Calculated properties

formula  case  functional  remark  result
regular-density glassy SiO₂ (structure created by bond switching)  one He atom, bottleneck geometry for a single cell: centre to nearest atom of the empty glass 2.42 Å, ring composition 7 Si and 7 O, shortest guest–glass separation He···O 2.46 Å  r2SCAN on r2SCAN+rVV10 geometries  the same calculation in r2SCAN+rVV10 missed its lab check on average over such films; the glass is a bond-switching model  barrier to permeation (highest point of the easiest path through the glass, relative to the free gas) 0.14 eV; barrier to diffusion (highest point of the easiest path through the glass, relative to the lowest site) 0.14 eV
organosilicate glass (SiCOH) with two methyl groups to three Si (modelled as Si27C18O45H54)  one NH3 molecule, at one cell's bottleneck, centred 2.18 Å from the nearest atom of the undisturbed glass, closest contact H to H 2.12 Å  r2SCAN+rVV10  not checked against measurements; the glass is a bond-switching model  barrier to permeation (highest point of the easiest path through the glass, relative to the free gas) -0.19 eV; barrier to diffusion (highest point of the easiest path through the glass, relative to the lowest site) 0.16 eV; zero-point correction to the barrier to permeation 0.06 eV